Calculated properties

Compound, Space group, Case, Theory, Remark, Result
tetragonal BaSrO2, I41/amd, -, GGA-PBEsol, -, frequency of the lowest Γ-point optical mode (negative values denote imaginary frequencies) 85.70 cm^-1
orthorhombic TaNb2MoC4, Pmm2, -, GGA-PBEsol, -, atomic volume 10.8 Å³ per atom
orthorhombic WMo2N6, C222, -, MACE-MPA-0 (machine-learned potential), -, enthalpy of formation -0.08 eV/atom
tetragonal PdHf2, I4/mmm, -, GGA-PBEsol, doubtful, density of states within about 0.2 eV of the Fermi energy 0.594 states/eV per atom; ⟨vF⟩ 4.848 10⁵ m/s
orthorhombic Sn3Ca2, Immm, -, MACE-MPA-0 (machine-learned potential), -, "GH 18.66 GPa; Hill Young's modulus EH 47.66 GPa; VRH Poisson's ratio 0.277; polycrystalline P-wave velocity 3.524 km s⁻¹; speed of sound (shear waves, polycrystal) 1.958 km s⁻¹; Debye temperature ΘD from the average sound velocity 209.5 K"
monoclinic Hg2Pb4Se3Te3, Cm, -, GGA-PBEsol, -, average distance from the Hg site to its 6 nearest neighbors 2.963 Å
Ta4WMo, P4/mmm, -, HSE06, -, density of states within about 0.2 eV of the Fermi energy 0.788 states/eV per atom
tetragonal Ga3Co2Ni, P4/mmm, -, HSE06, -, atomic volume 11.7 Å³ per atom
monoclinic SnHf2S4Se2, Cm, -, rVV10, -, atomic volume 24.5 Å³ per atom
SrGa2Se2Te2, Cccm, -, HISS, -, B0 30 GPa
HfPt2Au, I4/mmm, -, r²SCAN+D3(BJ)-ATM, -, atomic volume 16.6 Å³ per atom
ZnAlBO4, I-4, at 12 GPa, vdW-DF3-opt1, -, atomic volume 9.5 Å³ per atom
tetragonal Pd8B3C, P422, lattice parameters set to Co8B3C values, GGA-PBEsol, -, mean nearest-neighbour distance 2.090 Å; average distance from the Pd site to its 4 nearest neighbors 2.091 Å
orthorhombic Al3ScN4, Amm2, -, LDA, -, atomic volume 11.1 Å³ per atom
orthorhombic RhV, Cmmm, -, TASK, -, calculated energy gap 0.00 eV
tetragonal La2SrTe2F4, I4/mmm, -, HISS, -, calculated energy gap 1.64 eV
NbSe2, C2/m, -, rVV10, -, density of states within about 0.4 eV of the Fermi energy 0.577 states/eV per atom; maximum phonon frequency at Γ (simulation cell) 288.5 cm^-1
rhombohedral CuV3Hf2, R-3m, -, MACE-MPA-0 (machine-learned potential), -, enthalpy of formation 0.01 eV/atom
orthorhombic Al2CuCo, Pmc21, -, PET-OMat-S (machine-learned potential), without LO-TO splitting, maximum zone-center phonon frequency (no LO-TO splitting) 438 cm^-1
rhombohedral MnCoO3, R3, lattice parameters set to CoNbO3 values, HSE06, -, max. atomic spin moment ms 3.009 Bohr magnetons
monoclinic Cd4MgSe3S2, C2, -, HSE06, -, maximum phonon frequency at Γ (simulation cell) 330.5 cm^-1; excess enthalpy over a mechanical mixture of I-4 MgCd4S5 and I-4 MgCd4Se5 1.251 meV per atom
Zr3Pt4Sb4, I-42m, -, GGA-PBEsol, -, "elastic stiffness c13 97.15 GPa; elastic stiffness c33 180.5 GPa; elastic stiffness c44 56.79 GPa; VRH Poisson's ratio 0.320; polycrystalline P-wave velocity 4.369 km s⁻¹; speed of sound (shear waves, polycrystal) 2.250 km s⁻¹"
rhombohedral HgCdTe2, R3m, -, r²SCAN, -, atomic volume 35.4 Å³ per atom
ZnBeSe2, I-42d, -, r²SCAN, -, enthalpy of formation -0.88 eV/atom